Simulation summary

MACE-MPA-0 (machine-learned potential) gives YTaMo2W2 (Imm2) an E_form of 0.1 eV per atom.

PBEsol gives Janus SnSSe (P3m1) (remark: doubtful: it includes the strain energy of another functional's geometry) an E_form of -0.4 eV per atom.

PBE gives In5As2Sb3 (I-4m2) an E_form of -0.2 eV per atom.

PBE gives TaNbAsP (Imm2) an E_form of -0.8 eV per atom.

PET-MAD-S 1.6+D3(BJ) (machine-learned potential) gives In2GaAl2Sb5 (Imm2) an E_form of -0.2 eV per atom.

PET-OMAD-S (machine-learned potential) gives TiTaRu4Al2 (R-3m) an E_form of -0.8 eV per atom.

r2SCAN predicts that CsZnBP2O8 (P-1) (remark: doubtful: it includes the strain energy of another functional's geometry) has an E_form of -2.4 eV per atom.

PBEsol gives LuTaO4 (P2/c) (remark: doubtful: it includes the strain energy of another functional's geometry) an E_form of -3.3 eV per atom.

r2SCAN gives InAl3As3Sb (Cm) an E_form of -0.5 eV per atom.

LDA gives alpha-SnO an E_form of -1.5 eV per atom. Experiment gives it a formation enthalpy of -285.8 kJ/mol (romarchite).

LDA predicts that an ultrathin sheet of NbWSe4 (Pmn21) (1L) (remark: doubtful: it includes the strain energy of another functional's geometry) has an E_form of -0.5 eV per atom.

rev-vdW-DF2 gives Ge4SSeTe2 (Pm) an E_form of -0.2 eV per atom.

PBEsol gives Co3NiB2 (Fmm2) an E_form of -0.3 eV per atom.

PBE gives KMg2Zn2AsO3 (Amm2) an E_form of -1.4 eV per atom.

SevenNet-0 (machine-learned potential) gives Ge2SnSiO8 (P1) an E_form of -1.9 eV per atom.

SevenNet-0 (machine-learned potential) predicts that Rb3NaMg4F12 (Im-3m) has an E_form of -3.2 eV per atom.

PBEsol predicts that GeSiO4 (C2) has an E_form of -2.1 eV per atom.

PBE gives NaCu3TiSe4 (P-43m) an E_form of -0.7 eV per atom.

PET-OMat-S (machine-learned potential) predicts that SnGe3Si8 (Cm) has an E_form of 0.1 eV per atom.

WC gives BiBa3N (P63/mmc) an E_form of -1.1 eV per atom.

r2SCAN gives Nb6AlSn (Pm-3) an E_form of -0.2 eV per atom.

PET-OMat-S (machine-learned potential) gives Fe14CoPd (Pm-3m) an E_form of 0.0 eV per atom.

r2SCAN predicts that Hf6Co3NiSi6 (Cm) has an E_form of -0.8 eV per atom.

PBEsol gives monoclinic NaOH an E_form of -1.4 eV per atom. Measurements on NaOH (Cmcm) find a formation enthalpy of -425.8 kJ/mol, or -1.471 eV/atom (298 K).